Simulation summary

According to r²SCAN with a full core hole, an O atom (neighbours Zn at 1.88 Å (which has 4 O), Zn at 1.93 Å (4 O), Zn at 2.11 Å (4 O), In at 2.13 Å (3 O); 2.5 Å from the defect) at an O vacancy (charge 0; the missing O was bonded to 2 In and 2 Zn; nearest metals In at 1.9 Å, In at 1.9 Å, Zn at 2.2 Å, Zn at 2.3 Å and Ga at 3.4 Å) in amorphous InGaZnO4 generated with a cooling rate of 3 K/ps (broadening width 1 eV, energies corrected to reproduce the experimental peak in ZnO) (remark: not checked against measurements; a learned potential made the glass) has a σ_peak (O K-edge absorption, 1st of 4 peaks) of 1.05 Mb, a maximum cross-section σ_max of O K-edge absorption peak 2 of 4 of 0.86 Mb, an O K-edge XANES intensity at the top of peak 3 of 4 (as a cross section) of 0.75 Mb and an O K-edge XAS peak cross-section (peak 4 of 4) of 0.50 Mb.